First-principles data

NbSi2 (space group P6_222, No. 180), C40 structure, in shear on (0001) along [-12-10], other stresses relaxed | DFT-r2SCAN | distance between the Si-Si neighbours that the load stretches most (at 17.5% shear strain) 2.761 Å | distance between the Si-Si neighbours that the load stretches most (at 21% shear strain) 2.820 Å | distance between the Si-Si neighbours that the load stretches most (at 21.4% shear strain) 2.825 Å | distance between the Si-Si neighbours that the load stretches most (at 21.9% shear strain) 2.830 Å | distance between the Si-Si neighbours that the load stretches most (at 22.3% shear strain) 2.833 Å | distance between the Si-Si neighbours that the load stretches most (at 22.8% shear strain) 2.821 Å